crystal	symmetry	functional	result
monoclinic Ba<sub>5</sub>LaS<sub>6</sub>	C2/m, #12	r2SCAN+rVV10	bare Drude plasma energy 2.42 eV; smallest principal value of unscreened ħω_p 2.28 eV; energy of the lowest-lying plasmon 1.16 eV; interband threshold energy E<sub>ib</sub> 3.26 eV; above-plasmon transparency window width 2.10 eV; α<sub>s</sub> (opaque sample) 77 %
rhombohedral Fe<sub>2</sub>Ir<sub>3</sub>	R-3m, #166	r2SCAN	bare Drude plasma energy 6.00 eV; smallest principal value of unscreened ħω_p 3.05 eV; localized surface plasmon resonance quality factor −ε<sub>1</sub>/ε<sub>2</sub> at 633 nm 0.55; α<sub>s</sub> (opaque sample) 27 %; fraction of daylight transmitted by a 10-nm-thick film 15 %; spectral width of the hyperbolic regime 0.00 eV
tetragonal YPd<sub>12</sub>Bi<sub>3</sub>	P4/mmm, #123	r2SCAN	bare Drude plasma energy 2.94 eV; smallest principal value of unscreened ħω_p 1.61 eV; localized surface plasmon resonance quality factor −ε<sub>1</sub>/ε<sub>2</sub> at 633 nm 0.05; α<sub>s</sub> (opaque sample) 40 %; fraction of daylight transmitted by a 10-nm-thick film 16 %; spectral width of the hyperbolic regime 0.00 eV
monoclinic Ba<sub>2</sub>RhAg	P2<sub>1</sub>/m, #11	r2SCAN	bare Drude plasma energy 1.82 eV; smallest principal value of unscreened ħω_p 1.48 eV; energy of the lowest-lying plasmon 7.93 eV; α<sub>s</sub> (opaque sample) 49 %; fraction of daylight transmitted by a 10-nm-thick film 29 %; spectral width of the hyperbolic regime 0.00 eV
orthorhombic HfNbGe	Pnma, #62	r2SCAN	bare Drude plasma energy 3.15 eV; smallest principal value of unscreened ħω_p 2.62 eV; energy of the lowest-lying plasmon 19.27 eV; α<sub>s</sub> (opaque sample) 46 %; fraction of daylight transmitted by a 10-nm-thick film 23 %; spectral width of the hyperbolic regime 0.00 eV
monoclinic Hf<sub>2</sub>GaGe	P2<sub>1</sub>/m, #11	r2SCAN	bare Drude plasma energy 4.03 eV; smallest principal value of unscreened ħω_p 3.07 eV; energy of the lowest-lying plasmon 17.45 eV; α<sub>s</sub> (opaque sample) 49 %; fraction of daylight transmitted by a 10-nm-thick film 25 %; spectral width of the hyperbolic regime 0.00 eV
cubic W<sub>3</sub>Ga	Pm-3n, #223	r2SCAN	bare Drude plasma energy 4.84 eV; energy of the lowest-lying plasmon 22.25 eV; α<sub>s</sub> (opaque sample) 42 %; fraction of daylight transmitted by a 10-nm-thick film 14 %; ⟨ε<sub>2</sub>^inter⟩ (800–2500 nm) 33
monoclinic AgAu<sub>3</sub>Al<sub>2</sub>	C2/m, #12	r2SCAN	bare Drude plasma energy 5.59 eV; smallest principal value of unscreened ħω_p 5.30 eV; localized surface plasmon resonance quality factor −ε<sub>1</sub>/ε<sub>2</sub> at 633 nm 0.62; α<sub>s</sub> (opaque sample) 29 %; fraction of daylight transmitted by a 10-nm-thick film 21 %; spectral width of the hyperbolic regime 0.00 eV
ThCr2Si2-type NdCo₂Si₂	-	r2SCAN	bare Drude plasma energy 4.09 eV; smallest principal value of unscreened ħω_p 3.38 eV; energy of the lowest-lying plasmon 16.45 eV; localized surface plasmon resonance quality factor −ε<sub>1</sub>/ε<sub>2</sub> at 633 nm 0.01; α<sub>s</sub> (opaque sample) 48 %; fraction of daylight transmitted by a 10-nm-thick film 37 %
cubic Ag<sub>4</sub>InBi	F-43m, #216	r2SCAN	bare Drude plasma energy 5.78 eV; energy of the lowest-lying plasmon 9.70 eV; localized surface plasmon resonance quality factor −ε<sub>1</sub>/ε<sub>2</sub> at 633 nm 0.28; α<sub>s</sub> (opaque sample) 29 %; fraction of daylight transmitted by a 10-nm-thick film 18 %; ⟨ε<sub>2</sub>^inter⟩ (800–2500 nm) 46
tetragonal La<sub>4</sub>GeS<sub>3</sub>	I4/mmm, #139	r2SCAN+rVV10	bare Drude plasma energy 3.86 eV; smallest principal value of unscreened ħω_p 3.63 eV; energy of the lowest-lying plasmon 12.27 eV; α<sub>s</sub> (opaque sample) 60 %; fraction of daylight transmitted by a 10-nm-thick film 56 %; spectral width of the hyperbolic regime 0.00 eV
trigonal TaRe<sub>3</sub>Be<sub>8</sub>	P3m1, #156	r2SCAN	bare Drude plasma energy 4.25 eV; smallest principal value of unscreened ħω_p 3.93 eV; energy of the lowest-lying plasmon 8.81 eV; α<sub>s</sub> (opaque sample) 42 %; fraction of daylight transmitted by a 10-nm-thick film 21 %; spectral width of the hyperbolic regime 0.00 eV